DFT results

| compound | case | functional | remark | ¹⁷O C_Q [MHz] | η_Q |
|---|---|---|---|---|---|
| InGaZnO4 quenched into the amorphous state at 270 K ps⁻¹ | O atom (bonded to 2 In, 1 Ga and 1 Zn at 1.85 to 2.31 Å), defect-free, quenched sample 7 | DFT-r2SCAN | such values missed their lab check; a learned potential made the glass | 3.72 | 0.27 |